{"compound": "Na2TiS3", "space_group": "C2/m, monoclinic", "method": "r2SCAN+rVV10", "density [g/cm^3]": 2.74, "energy above the convex hull of competing phases [meV atom⁻¹]": -45, "cohesion energy [eV/atom]": 4.25}
{"compound": "LiRuGe", "space_group": "P4/nmm, tetragonal", "method": "PBE", "density [g/cm^3]": 6.01, "cohesion energy [eV/atom]": 4.26, "electronic DOS g(E_F) [per eV per atom]": 0.82}
{"compound": "Eu4Bi2O", "space_group": "I4/mmm, tetragonal", "method": "r²SCAN", "density [g/cm^3]": 8.36, "energy above the convex hull of competing phases [meV atom⁻¹]": -48, "cohesion energy [eV/atom]": 3.99, "electronic DOS g(E_F) [per eV per atom]": 0.07}
{"compound": "orthorhombic CaMnO3", "method": "r2SCAN+U", "density [g/cm^3]": 4.61}
{"compound": "CsKSr2Cl6", "space_group": "Immm, orthorhombic", "method": "r2SCAN+rVV10", "density [g/cm^3]": 2.78, "cohesion energy [eV/atom]": 4.00}
{"compound": "NaMgPdH6", "space_group": "F-43m, cubic", "method": "r²SCAN", "density [g/cm^3]": 3.41, "energy above the convex hull of competing phases [meV atom⁻¹]": 139, "cohesion energy [eV/atom]": 2.44, "electronic DOS g(E_F) [per eV per atom]": 0.19}
{"compound": "KNa2Tl", "space_group": "Fm-3m, cubic", "method": "r²SCAN", "density [g/cm^3]": 3.51, "energy above the convex hull of competing phases [meV atom⁻¹]": 62, "cohesion energy [eV/atom]": 1.32, "electronic DOS g(E_F) [per eV per atom]": 0.83}
{"compound": "PaNbN2", "space_group": "R-3m", "method": "r²SCAN", "density [g/cm^3]": 11.57, "energy above the convex hull of competing phases [meV atom⁻¹]": 149, "cohesion energy [eV/atom]": 7.07, "electronic DOS g(E_F) [per eV per atom]": 0.58}